| Compound | Space group | Case | Theory | Longest center-to-vertex distance in the B coordination polyhedron [Å] | Volumetric strain [%] |
|---|---|---|---|---|---|
| AlB₂N₃ | Cm | at 16 gigapascals | r²SCAN+rVV10 | 1.465 | -7.575 |